{"formula": "a-In-Zn-O (cation ratio In:Zn = 5:1)", "case": "O atom (bonded to 4 In at 2.14 to 2.27 Å), melt-quench model no. 3, without defects", "xc": "HSE06 on r2SCAN geometries", "remark": "such values missed their lab check; a learned potential made the glass", "¹⁷O C_Q [MHz]": 1.89}
{"formula": "CHC(O)CC(O)O* + O* -> CC(O)CC(O)O* + OH* on Ir (100)", "xc": "harmonic transition-state theory on rev-vdW-DF2", "remark": "this method missed its lab check on barriers; a lower minimum lies just before the saddle", "log10 of the forward rate constant in s⁻¹ at 200 °C, per site at unit coverages": 6.8, "log10 of the forward rate constant in s⁻¹ at 300 °C, per site at unit coverages": 7.9, "log10 of the forward rate constant in s⁻¹ at 400 °C, per site at unit coverages": 8.7}
{"formula": "a-In-Zn-O (cation ratio In:Zn = 1:5)", "case": "O atom (bonded to 2 In and 2 Zn; 3.54 Å from the defect) at interstitial H (charge -1; as H on metal; nearest metals Zn at 1.6 Å, Zn at 1.8 Å, Zn at 2.2 Å, Zn at 3.3 Å and Zn at 3.3 Å)", "xc": "DFT-r2SCAN", "remark": "such values missed their lab check; a learned potential made the glass; usually not the lowest form at this charge; includes a lasting rearrangement of the glass", "¹⁷O C_Q [MHz]": -2.58, "EFG asymmetry parameter η": 0.53}
{"formula": "magnesium oxide", "case": "C_{O}, total magnetic moment 2 μB for q = 0 and 1 μB for q = -1", "xc": "DD-r2SCAN", "E(0/-) - E_VBM [eV]": 4.95, "E_CBM - E(0/-) [eV]": 3.67}
{"formula": "rhombohedral lanthanum aluminate", "sg": "R-3c", "case": "P_{La}", "xc": "DFT-HSE06", "remark": "r2SCAN misplaces the host's 4f levels; the host's gap may be too narrow", "E(2+/0) - E_VBM [eV]": 2.39, "E_CBM - E(2+/0) [eV]": 3.09}
{"formula": "HfZrO4", "sg": "Pc", "case": "Sb on Hf's site, net spin 0 μB at charge +1 and 1 μB at charge 0", "xc": "DFT-r2SCAN", "remark": "one charge is never the lowest (negative U); this method missed its lab check", "E(+/0) - E_VBM [eV]": 2.77, "E_CBM - E(+/0) [eV]": 1.70}
{"formula": "α-cristobalite SiO₂(101) surface with a single-silanol density of 4.9 nm⁻²", "case": "reaction O-AlMeCl* + H2O + H2O → O-AlCl(OH)* + CH4 + H2O (co-reactant's ligand exchange; following O-H* + AlMe2Cl → O-AlMeCl* + CH4; the grafted Al is bonded to one O and one OH of the surface), 1.63 nm² supercell", "xc": "RPBE//r2SCAN+rVV10", "remark": "r2SCAN+rVV10 missed its lab check on barriers; the path ends above the lowest product, and the step's own rise may be far lower", "max(E_j − E_i) over all states i and later states j of the reaction path, including the desorbed state [eV]": 1.21}
{"formula": "O vacancy near the interface of SiO₂ on Si-strained Si₀.₅Ge₀.₅(001)", "case": "2.0 Å into the amorphous SiO2 from interface 1, total charge 0, reaction: Si-Si + HF → Si-F + H-Si", "xc": "HISS", "remark": "one path at one site in one model; an end point may not be fully relaxed; the path dips below its end; the products have a lower arrangement; not checked against measurements", "formation energy of the final state from the neutral site and gas-phase HF [eV]": -0.82}
{"formula": "4H-silicon carbide", "case": "F_{C}–V_{C}, hexagonal and quasi-cubic C sites, net spin 0 μB at charge +1 and 1 μB at charge 0, metastable configuration at charge 0", "xc": "DFT-r2SCAN", "remark": "it has rearranged away from the named sites", "offset ΔQ of the potential energy curve minima for charge states +1 and 0 [amu^½ Å]": 1.32, "maximum atomic displacement between charge states +1 and 0 [Å]": 0.14}
{"formula": "silicon", "case": "Bi_{Si}–Cᵢ, total magnetic moment 1 μB for q = 0 and 0 μB for q = -1", "xc": "DD-r2SCAN", "remark": "such barriers missed their lab check, and real ones can be far lower", "electron capture barrier E_b (classical, CCD, initial charge state q = 0) [eV]": 0.23, "Marcus barrier for electron capture in charge state 0 [eV]": 0.18, "activation barrier for capture of a hole at charge -1, Marcus model [eV]": 1.29}
{"formula": "zirconium trialuminide", "sg": "I4/mmm", "case": "freestanding 5.38-nm-thick (001)-oriented thin film, D0₂₃ structure, 37 atomic layers, Al-terminated on both faces with the cut 2.14 Å above the next Al/Zr layer, 300 K, current along [010]", "xc": "PBEsol on rescaled r2SCAN geometries", "remark": "not checked against measurements", "ballistic conductance per unit width at E − E_F = -0.2 eV [G₀/nm]": 28.2, "ballistic conductance per unit width at E − E_F = -0.1 eV [G₀/nm]": 29.8, "ballistic conductance per unit width at E − E_F = +0.1 eV [G₀/nm]": 31.8, "ballistic conductance per unit width at E − E_F = +0.2 eV [G₀/nm]": 32.5}
{"formula": "osmium monosilicide", "sg": "Pm-3m", "case": "freestanding nanowire (growth direction [100], diameter 0.94 nm), modeled as a periodic Os₈Si₈ cell of 16 atoms", "xc": "RPBE on rescaled r2SCAN geometries", "remark": "not checked against measurements", "per-atom excess energy E_exc vs. bulk (0 K) [eV atom⁻¹]": 0.719, "excess energy per unit nominal surface area at 0 K [J/m²]": 2.08}
{"formula": "iridium oxide(101)", "sg": "P4₂/mnm", "case": "rutile phase, relaxed 1×1 slab, thickness 15.5 Å, interlayer spacing at the cut 0.99 Å, O termination on both faces, outermost surface O", "xc": "DFT-r2SCAN", "out-of-plane displacement Δz from the bulk site (positive outward) [Å]": -0.06, "displacement parallel to the surface from the ideal bulk site [Å]": 0.04, "net Bader charge [e]": -0.83, "shortest O-Ir interatomic distance [Å]": 1.876}
{"formula": "pristine Pt(111)", "case": "ordered monolayer of the alcohol C12H26O (R-OH → RO* + ½ H2, R = dodecyl), 1-molecule cell, 3.75 molecules/nm²", "xc": "BEEF-vdW on rev-vdW-DF2 geometries", "remark": "not checked against measurements", "average reaction energy per adsorbate (uncoated surface and gas as reference, negative = favourable) [eV]": -0.15, "work function of the bare surface [eV]": 5.92}
{"formula": "monoclinic HfO2", "sg": "P21/c", "case": "vacancy of O next to a vacancy of O, on the O site with 4 Hf neighbours at a mean 2.20 Å and the O site with 3 Hf neighbours at a mean 2.08 Å, net spin 1 μB at charge +1 and 0 μB at charge 0", "xc": "DFT-r2SCAN", "remark": "such barriers missed their lab check, and real ones can be far lower", "electron capture barrier E_b (classical, CCD, initial charge state q = +1) [eV]": 0.09, "Marcus barrier for electron capture in charge state +1 [eV]": 0.07}
{"formula": "shorted metal-ferroelectric-metal structure of Pca2_1 Hf₀.₅Zr₀.₅O₂(001) with N-terminated TiN(111) as top and bottom electrodes", "case": "8 cation planes thick, ordered alloy, rock-salt TiN strained to fit the film, abrupt single-domain model, polarization counted from cubic fluorite, with 1/2 O added for each outermost cation at its top interface, at the bottom electrode", "xc": "RPBE on r2SCAN+rVV10 geometries", "remark": "the same calculation in r2SCAN+rVV10 missed its lab check; an electrode reconstructed; includes any change in the interface's bonding", "ferroelectric modulation of the electron barrier height (polarisation away from minus towards the electrode) [eV]": -2.05}